We ran DFT-PBEsol on orthorhombic ZnIn₅ in Cmmm and found that its enthalpy of formation is 0.06 eV per atom.
When monoclinic C₃₄H₂₄O₂ in C2/c is calculated with rVV10, the enthalpy of formation is -0.11 eV per atom.
When triclinic Cd₂GeSiAs₄ in P1 is calculated with DFT-PBEsol, the enthalpy of formation is 0.01 eV per atom.
When tetragonal Ti₂TaMoCu₂ in P4mm is calculated with BLYP, the enthalpy of formation is -0.16 eV per atom.
We ran DFT-r2SCAN on ZrPt2SSe5 in P3m1 (remark: doubtful: it includes the strain energy of another functional's geometry) and found that its enthalpy of formation is -0.81 eV per atom.
When cubic HgPd₂Ag in Fm3̄m is calculated with DFT-PBEsol, the enthalpy of formation is -0.18 eV per atom.
We ran rev-vdW-DF2 on orthorhombic TaW₇ in Immm and found that its enthalpy of formation is -0.05 eV per atom.
When cubic MnIr₂Zn in Fm3̄m is calculated with DFT-r2SCAN (remark: not the ground state), the enthalpy of formation is -0.32 eV per atom.